strained cells' levels (r2SCAN, without spin-orbit coupling) predicts that MgCdZn₂Te₄ (space group I-42m, #121) has a conduction-band deformation potential of 5.3 eV.
strained cells' levels (r2SCAN, without spin-orbit coupling) gives columbite-type cadmium metavanadate a conduction-band deformation potential of 0.7 eV.
strained cells' levels (r2SCAN, without spin-orbit coupling) gives Ag₂GaBS₄ (space group I-4, #82) (temperature: 600, bands: hse06, carriers: electrons, doping: 19) a conduction-band deformation potential of 6.9 eV.
strained cells' levels (r2SCAN, without spin-orbit coupling) predicts that SrZnB₂O₅ (space group C2, #5) has a conduction-band deformation potential of 3.0 eV.
strained cells' levels (r2SCAN, without spin-orbit coupling) gives YVO4 (space group I41/amd) a conduction-band deformation potential of 0.9 eV.
strained cells' levels (r2SCAN, without spin-orbit coupling) predicts that LaGaTe2 (space group P21/m) has a conduction-band deformation potential of 2.1 eV.
strained cells' levels (r2SCAN, without spin-orbit coupling) predicts that SnGeO₃ (space group R-3, #148) has a conduction-band deformation potential of 3.6 eV.
strained cells' levels (r2SCAN, without spin-orbit coupling) predicts that CaSc2O4 (space group Pnma) has a conduction-band deformation potential of 1.8 eV.
strained cells' levels (r2SCAN, without spin-orbit coupling) predicts that CaSnCl₄ (space group C2/m, #12) has a conduction-band deformation potential of 2.0 eV.
strained cells' levels (r2SCAN, without spin-orbit coupling) predicts that Ga4Sb2S9 (space group P-3c1) has a conduction-band deformation potential of 1.5 eV.
strained cells' levels (r2SCAN, without spin-orbit coupling) gives CaBi2Se4 (space group R-3m) (temperature: 900, bands: hse06, carriers: electrons, doping: 19) a conduction-band deformation potential of 3.6 eV.
strained cells' levels (r2SCAN, without spin-orbit coupling) gives OsSbTe (space group P21/c) a conduction-band deformation potential of 3.1 eV.
strained cells' levels (r2SCAN, without spin-orbit coupling) gives CsGaS2-mC16 (space group C2/c) a conduction-band deformation potential of 1.0 eV.
strained cells' levels (r2SCAN, without spin-orbit coupling) gives SiTe (space group Cmc21) a conduction-band deformation potential of 3.3 eV.
strained cells' levels (r2SCAN, without spin-orbit coupling) gives BiAs₂S₄ (space group P1, #1) a conduction-band deformation potential of 1.5 eV.
strained cells' levels (r2SCAN, without spin-orbit coupling) gives Cd₅Ga₂Se₈ (space group I-4m2, #119) a conduction-band deformation potential of 4.2 eV.